Benchmark for D8₈ Mn5Si3

Lattice constant c
- calculated, LDA: 4.49 Å
- calculated, revPBE: 4.827 Å
- calculated, OFR2: 4.74 Å
- calculated, rev-vdW-DF2: 4.609 Å
- calculated, optB88-vdW: 4.644 Å
- calculated, r2SCAN: 4.822 Å
- calculated, HSE06: 4.954 Å
- calculated, HSE06+D3: 4.837 Å
- calculated, AM05: 4.539 Å
- calculated, PBE: 4.782 Å
- calculated, PBE0: 4.905 Å
- calculated, BLYP: 4.892 Å
- calculated, LAK: 4.895 Å
- calculated, PBEsol: 4.567 Å
- experiment: 4.81 Å (D8_8)
- experiment: 4.812 Å

Formation energy
- calculated, HSE06: -0.119 eV/atom
- calculated, optB88-vdW: -0.267 eV/atom
- calculated, r2SCANh: -0.235 eV/atom
- calculated, LDA: -0.361 eV/atom
- calculated, PET-OMat (a learned potential that was trained on PBE), at its own relaxed structure and not DFT's: -0.35 eV/atom
- calculated, rev-vdW-DF2: -0.34 eV/atom
- calculated, revPBE+D3: -0.504 eV/atom
- calculated, optB86b-vdW: -0.343 eV/atom
- calculated, rVV10: -0.285 eV/atom
- calculated, MS2: -0.334 eV/atom
- calculated, r2SCAN: -0.378 eV/atom
- calculated, PBEsol: -0.369 eV/atom
- calculated, AM05: -0.459 eV/atom
- calculated, PBE0: -0.126 eV/atom
- experiment: -231 kJ/mol, or -0.299 eV/atom (formation enthalpy, 298 K)